Formula; Space group; System; Theory; Remark; Substitutional energy [eV]
monoclinic ordered Cd₀.₆Hg₀.₄Se; Cm; antimony substitutional on selenium (SbSe) (site 3 of 5), 1-in-15 replacement; PBEsol; -; 1.93
cubic V₃W₅; Im3̄m; molybdenum substitutional on tungsten (Mo_W) (next to 8 W), 1-in-20 replacement; PET-OMat-S (machine-learned potential); -; -0.03
chalcopyrite ZGP; -; bismuth substitutional on germanium (BiGe), 1-in-16 replacement; r²SCAN+SOC; doubtful; 2.32
monoclinic ordered In₁.₅Al₀.₅NAs; Cm; germanium substitutional on indium (GeIn) (next to 1 N), 1-in-12 replacement; r²SCAN+rVV10; -; -0.12
Al2PBi; I-42d; Te substituting for P, 1 in 8; HSE06; -; 1.38
monoclinic ordered AgGaS₁.₅Te₀.₅; C2; lead substitutional on gallium (PbGa), 1-in-8 replacement; PET-OMat-S (machine-learned potential); -; 1.28
cubic NiCuAl₂; Fm3̄m; gold substitutional on copper (AuCu), 1-in-8 replacement; rVV10; -; 0.38
monoclinic ordered Ga₂.₅Al₁.₅N₃P; Cm; magnesium substitutional on aluminum (MgAl) (site 3 of 3), 1-in-6 replacement; PBEsol; -; 0.91
monoclinic bismuth tetroxide; C2/c; phosphorus substitutional on bismuth (PBi) (6-fold site), 1-in-12 replacement; HSE06; doubtful: it includes the strain energy of another functional's geometry; -2.68
Ge; P43212; Zn substituting for Ge (site 1 of 2), 1 in 48; LDA; doubtful: it includes the strain energy of another functional's geometry; 1.30
In4AsSb3; P-1; S substituting for As, 1 in 4; GAM; doubtful: it includes the strain energy of another functional's geometry; -1.11
tetragonal ordered In₀.₅Ga₀.₅As₀.₅Sb₀.₅; P4̄m2; phosphorus substitutional on arsenic (PAs) (next to 4 Ga), 1-in-8 replacement; HSE06; doubtful: it includes the strain energy of another functional's geometry; 0.19